- low-density amorphous structure of InGaZnO4 at 4.75 grams per cubic centimetre, O atom (bonded to 4 Zn; 2.87 Å from the defect) at an O vacancy (charge +2; the missing O was bonded to 2 In and 1 Zn; nearest metals Zn at 2.4 Å, Zn at 2.8 Å, In at 2.9 Å, Ga at 3.9 Å and Zn at 4.0 Å): DFT-r2SCAN (remark: not checked against measurements; a learned potential made the glass; includes a lasting rearrangement of the glass; without the cell's charged background, about 0.2 eV higher per unit of positive charge; with the core hole its sign may differ) ΔE_B(O 1s, initial state) with respect to the pristine-film O average 0.55 eV, ΔE_B(O 1s, initial state) with respect to the same site in the defect-free cell 0.65 eV